Computed values

When Ba3Sc4O9 (space group R-3) is calculated with DFT (r2SCAN), the density is 5.31 g/cm³ and the cohesive energy of the solid is 6.50 eV atom⁻¹. When Cs2MnWO6 (space group P-6m2) is calculated with r2SCAN+U, the density is 5.44 g/cm³ and the E_hull (compound itself excluded from the hull) is 169 meV/atom. When TlHgSbTe3 (space group R-3m) is calculated with r2SCAN+rVV10, the density is 7.37 g/cm³, the E_hull (compound itself excluded from the hull) is 41 meV/atom and the cohesive energy of the solid is 2.41 eV atom⁻¹. We ran r2SCAN+U on MnCr2O2F4 (space group P42/mnm) and found that its density is 4.37 g/cm³ and its E_hull (compound itself excluded from the hull) is 91 meV/atom.